Computed values

According to r²SCAN+U and HSE06, Mn(SO2)2(AsF6)2 (space group No. 43) has an elastic constant (C11) of 24.4 GPa, an elastic constant (C12) of 13.1 GPa, an elastic constant (C13) of 8.9 GPa, an elastic constant (C22) of 26.4 GPa, an elastic constant (C23) of 8.9 GPa and an elastic constant (C33) of 9.5 GPa. According to r2SCAN meta-GGA, CaTiSi2O7 (space group No. 5) has an elastic constant (C46) of 8.9 GPa. According to r²SCAN+rVV10 and r²SCAN, CdSb2 (space group Pna21) has an elastic constant (C44) of 24.5 GPa, an elastic constant (C55) of 16.6 GPa and an elastic constant (C66) of 16.7 GPa. According to r2SCAN meta-GGA, Ag3VS4 (space group No. 31) has an elastic constant (C11) of 63.2 GPa, an elastic constant (C12) of 47.5 GPa, an elastic constant (C13) of 53.7 GPa, an elastic constant (C22) of 66.9 GPa, an elastic constant (C23) of 55.3 GPa and an elastic constant (C33) of 99.4 GPa. At the r2SCAN meta-GGA level, Na3P3O6N3H3·H2O (space group No. 5) shows an elastic constant (C11) of 75.7 GPa, an elastic constant (C12) of 25.4 GPa, an elastic constant (C13) of 21.6 GPa, an elastic constant (C22) of 63.7 GPa, an elastic constant (C23) of 25.3 GPa and an elastic constant (C33) of 81.6 GPa. According to r2SCAN meta-GGA, CaZnOSe (space group P63mc) has an elastic constant (C11) of 126 GPa, an elastic constant (C12) of 53.4 GPa, an elastic constant (C13) of 43.0 GPa, an elastic constant (C33) of 97.3 GPa and an elastic constant (C44) of 31.0 GPa. According to r2SCAN meta-GGA, BaTaAsO6 (space group No. 149) has an elastic constant (C11) of 234 GPa, an elastic constant (C12) of 118 GPa, an elastic constant (C13) of 55.4 GPa, an elastic constant (C33) of 119 GPa, an elastic constant (C44) of 35.9 GPa and an elastic constant (C15) of 18.7 GPa. At the r2SCAN meta-GGA level, Ag3Mg2SbO6 (space group P3112) shows an elastic constant (C11) of 195 GPa, an elastic constant (C12) of 59.8 GPa, an elastic constant (C13) of 62.3 GPa, an elastic constant (C33) of 397 GPa, an elastic constant (C44) of 11.7 GPa and an elastic constant (C15) of 0.2 GPa. According to r2SCAN meta-GGA, Ag2MgSiSe3S (space group No. 8) has an elastic constant (C46) of -0.1 GPa. According to r2SCAN meta-GGA, chalcopyrite CdGeP2 (space group I-42d) has an elastic constant (C11) of 113 GPa, an elastic constant (C12) of 54.3 GPa, an elastic constant (C13) of 58.6 GPa, an elastic constant (C33) of 100 GPa, an elastic constant (C44) of 52.6 GPa and an elastic constant (C66) of 50.2 GPa. At the r²SCAN+rVV10 and r²SCAN level, In3AlSb4 (space group No. 215) shows an elastic constant (C11) of 70.5 GPa, an elastic constant (C12) of 37.9 GPa and an elastic constant (C44) of 32.0 GPa. At the r2SCAN meta-GGA level, RbCO2N5 (space group No. 9) shows an elastic constant (C11) of 29.6 GPa, an elastic constant (C12) of 12.8 GPa, an elastic constant (C13) of 10.5 GPa, an elastic constant (C22) of 21.2 GPa, an elastic constant (C23) of 11.7 GPa and an elastic constant (C33) of 19.4 GPa. According to r2SCAN meta-GGA, ZnAl2Se2S2 (space group No. 5) has an elastic constant (C11) of 102 GPa, an elastic constant (C12) of 38.6 GPa, an elastic constant (C13) of 11.8 GPa, an elastic constant (C22) of 73.9 GPa, an elastic constant (C23) of 37.3 GPa and an elastic constant (C33) of 86.5 GPa. At the r²SCAN+rVV10 and r²SCAN level, HgBeTe2 (space group No. 8) shows an elastic constant (C44) of 28.5 GPa, an elastic constant (C55) of 24.3 GPa, an elastic constant (C66) of 17.8 GPa, an elastic constant (C15) of 1.4 GPa, an elastic constant (C25) of 5.0 GPa and an elastic constant (C35) of -8.3 GPa. At the r²SCAN+U and HSE06 level, Cu8Fe2O5(PO4)4 (space group No. 5) shows an elastic constant (C44) of 57.5 GPa, an elastic constant (C55) of 60.0 GPa, an elastic constant (C66) of 49.4 GPa, an elastic constant (C15) of -16.9 GPa, an elastic constant (C25) of -9.9 GPa and an elastic constant (C35) of -8.6 GPa. At the r²SCAN+U+rVV10 and HSE06 level, molybdenum oxytrifluoride (MoOF3) (space group No. 8) shows an elastic constant (C46) of -1.8 GPa.